Calculated properties

Calculations on the ligand transfer O* + NbCl5 → O-NbCl4* + Cl*, which hands Cl to a top Ga atom (originally bonded to 3 O) on clean β-Ga2O3(010) surface (1.37 nm² slab cell) with r2SCAN+rVV10 (remark: includes a rearrangement of the surface; the surface is metastable, as it has a lower form) yield a Cl-Ga distance of the newly formed bond in the product of 2.27 Å and a Nb-O distance of the newly formed bond in the product of 1.81 Å.